Q: What does DFT-r2SCAN give for monoclinic CdMnSe2 in Cm?
A: The formation energy is -0.8 eV/atom.